First-principles data

The (10-10) surface of NbWC2 (space group P63/mmc) was studied in DFT-r2SCAN, where its surface energy equals 2.23 J/m².

a (100)-oriented O10SnTa2Te surface (space group No. 1) was studied in DFT-r2SCAN (remark: may be polar), where its surface energy equals 1.16 J/m².